{"compound": "CaMnSn", "space_group": "P4/nmm", "system": "(100)-oriented surface, half a plane of CaMnSn termination above CaMnSn, from the bulk band edges", "method": "r2SCAN", "electron affinity [eV]": 3.48}